{"formula": "rutile TiO2", "sg": "P42/mnm", "case": "Ag on Ti's site, charge -2, spin 1/2, about C2h symmetry", "xc": "r²SCAN on HSE06 geometries", "net spin on all the Ag atoms [electrons]": 0.47, "net spin on all the O atoms [electrons]": 0.48, "net spin on all the Ti atoms [electrons]": 0.05}
{"formula": "a parallel bilayer of CdI2-type CaCl2 in AbC BcA stacking", "case": "sites lettered from the bottom, anions in capitals", "xc": "HSE06 on r²SCAN+rVV10 geometries", "remark": "not checked against measurements", "valence band maximum relative to the vacuum above (at 0.19 of the way from Γ to K) [eV]": -8.989, "share of the valence band maximum on layer 1 from the bottom [%]": 50, "share of the valence band maximum on layer 2 from the bottom [%]": 50, "conduction band minimum relative to the vacuum above (at M) [eV]": -1.908, "share of the conduction band minimum on layer 1 from the bottom [%]": 50, "share of the conduction band minimum on layer 2 from the bottom [%]": 50}
{"formula": "β-Si3N4(0001) surface terminated with 6.0 NH2 and 6.0 NH per nm²", "case": "band of the twist of BH2 bonded to B and N (one mode per cell) at the reacting site after the step N-H* + B2H6 → N-B2H5* + H2, lateral cell size 1.5 nm²", "xc": "PBEsol", "remark": "not checked against measurements; the product may have lower forms", "infrared intensity (per cell, field normal to the surface) [km/mol]": 1.3}
{"formula": "monoclinic IGZO (InGaZnO4)", "sg": "#10", "case": "substitutional W on the Ga site, Ga and Zn ordered in rows, charge +1, spin 1, about Cs symmetry, nucleus: Ga with 4 O at 1.88 to 1.90 Å, 3.19 Å from the atom with the most spin", "xc": "PBEsol on HSE06 geometries", "quadrupole coupling eQVzz/h of ⁶⁹Ga [MHz]": -9.33, "net spin on the atom (in its Voronoi cell) [electrons]": 0.027}